We ran DFT-HSE06 on Zn(Si) in 4H-SiC (4H polytype, charge -1, spin 1/2, on the hexagonal site of Si, about Cs symmetry) and found that its total spin population on the C atoms is 0.89 electrons, its total spin population on the Si atoms is 0.04 electrons and its total spin population on the Zn atoms is 0.07 electrons.